DFT results

| formula | symmetry | system | method | remark | result |
|---|---|---|---|---|---|
| BiDyTl$_2$Se$_4$ | P2/m | - | r2SCAN+rVV10 | 4f levels left out | hull distance 3 meV atom⁻¹; ρ 7.84 g/cm3; DFT+SOC formation energy -0.992 eV per atom |
| PdKHCl$_6$ | P$\bar{1}$ | - | r2SCAN+rVV10 | - | V$_{zz}$(K) 1.18 ×10²¹ V/m²; asymmetry parameter η of the K EFG tensor 0.91; abs(C$_Q$) for K 1.72 MHz; highest nuclear quadrupole resonance frequency of potassium 0.974 MHz; V$_{zz}$(H) 0.52 ×10²¹ V/m²; asymmetry parameter η of the H EFG tensor 0.34 |
| K2Ti(IO3)6 | R-3 | - | HSE06 hybrid DFT | - | calculated band-gap energy 4.0 eV |
| Pt$_2$YSi | Pnma | - | r2SCAN meta-GGA | - | interband contribution to ε$_2$ at 3 eV 13; interband contribution to ε$_2$ at 5 eV 8.6 |
| RbBaTaSe4 | P21/m | - | r2SCAN+rVV10 | - | cell volume per atom 34 Å³/atom |
| PaSnBr6 | C2/m | 119Sn Mössbauer spectrum | r2SCAN+rVV10 | - | δ$_{IS}$ (Sn, rel. to CaSnO$_3$ or SnO$_2$) 4.19 mm/s; Sn quadrupole splitting -0.40 mm/s; V$_{zz}$(Sn) 4.61 ×10²¹ V/m²; asymmetry parameter η of the Sn EFG tensor 0.48 |
| Co4RuAl5 | P4/mmm | - | r2SCAN meta-GGA | - | enthalpy of formation -0.6 eV per atom |
| Mn$_3$V$_2$Si | Cmmm | - | r2SCAN meta-GGA | - | unscreened Drude plasma frequency ħω_p 3.39 eV; lowest principal unscreened plasma frequency 2.69 eV; lowest plasmon energy 17.87 eV; solar energy absorption of an opaque layer 48 %; visible light transmission (VLT) through a 10 nm film 21 %; width of the hyperbolic frequency range 0.00 eV |
| Ce$_2$Br$_5$ | P2$_1$/m | - | r2SCAN+U shifted to the HSE06 gap | - | index of refraction along b at a wavelength of 589 nm 1.97; RI at 589 nm (22° from the c axis) 2.01; principal refractive index at 589 nm (21° from a) 2.34 |
| EuVF6 | R-3 | - | r2SCAN+U | - | Bader volume averaged over Eu sites 16.6 Å^3; Bader volume averaged over V sites 7.2 Å^3; Bader volume averaged over F sites 16.3 Å^3 |
| Ba$_2$Si | Pnma | - | r2SCAN meta-GGA | - | shortest Ba–Si bond length 3.32 Å |
| SrAu4Cd2 | I4/mmm | - | r2SCAN meta-GGA | - | average imaginary part of the interband relative permittivity (800–2500 nm) 29 |
| V$_2$Se$_3$ | C2/c | - | r2SCAN meta-GGA | - | maximum ρλ over the transport axes 167 ×10⁻¹⁶ Ω m²; spin polarisation of the current 100 % |
| In$_8$PtLa$_2$ | P4/mmm | - | r2SCAN meta-GGA | - | width of the hyperbolic frequency range 0.00 eV; average imaginary part of the interband relative permittivity (800–2500 nm) 42 |
| Al$_6$Ag$_6$Ca | Immm | - | r2SCAN meta-GGA | - | calcium 3d density of states at the Fermi energy per eV per calcium atom 0.32; silver 4d density of states at the Fermi energy per eV per silver atom 0.043; aluminum 3p density of states at the Fermi energy per eV per aluminum atom 0.23 |
| PtTi$_{10}$Sb$_5$ | I422 | - | r2SCAN meta-GGA | - | titanium 3d density of states at the Fermi energy per eV per titanium atom 0.87; platinum 5d density of states at the Fermi energy per eV per platinum atom 0.24; antimony 5s density of states at the Fermi energy per eV per antimony atom 0.008; antimony 5p density of states at the Fermi energy per eV per antimony atom 0.055 |